Computed values

| Crystal | Space group | Case | Functional | Remark | Result |
|---|---|---|---|---|---|
| orthorhombic Al5NiRh6(010) surface | Cmmm | 18.8 Å thick film | r²SCAN | doubtful | workfunction 4.84 eV |
| tetragonal HfZn5Zr4 | P4/mmm | Ti dopant on a Hf site, 1-in-4 replacement | r2SCAN+D3(BJ) | - | substitution energy E_sub 0.09 eV |
| Au5Ag6Zn | Immm | (001) surface, 6.0 Å film | r²SCAN | - | mean nearest-neighbour (NN) spacing 2.802 Å; distance between the top and bottom atomic planes of the slab 4.062 Å; min. internuclear distance 2.699 Å |
| triclinic Mo2Nb2S5Se3 | P1 | Sb dopant on a Se site (site 1 of 3), 1-in-6 replacement | r²SCAN | doubtful: it includes the strain energy of another functional's geometry | substitution energy E_sub 1.87 eV |
| Cl3In | - | Ti dopant on an In site in a sheet, 1-in-8 replacement | HSE03 | - | calculated occupied-unoccupied gap 2.475 eV; total spin magnetic moment of the cell 1 μB; maximum local spin moment 0.885 μB |
| tetragonal KLiSe | P4/nmm | - | r²SCAN | - | bulk modulus 27 GPa |
| tetragonal MgPt2Ti2(101) surface | P4/mbm | 9.6 Å thick film | HSE06 | - | workfunction 3.66 eV |
| rhombohedral NiSc2Zn3 | R-3m | neutral Sc-on-Zn antisite, 24-atom supercell | TM | - | DOS near EF (about ±0.4 eV) 0.809 states/eV per atom |
| tetragonal CuNaS4SnZn | I-4 | - | PBEsol | - | polycrystalline transverse sound velocity 2.199 km/s; Debye temperature (elastic) 263.9 K |
| Pb3S2Se | C2/c | (010) surface, 19.0 Å film | LDA | doubtful: the gap is so narrow that the bands may be crossed or inverted | calculated minimum direct band gap 0.106 eV |
| monoclinic S3SeW2 | P2_1/m | freestanding sheet, layer count 2 | HSE06@PBE | - | E_vac − E_VBM 5.10 eV |
| trigonal MoN | P31c | Mg dopant on a Mo site (site 1 of 2), 1-in-24 replacement | optB88-vdW | doubtful: it includes the strain energy of another functional's geometry | substitution energy E_sub -0.33 eV |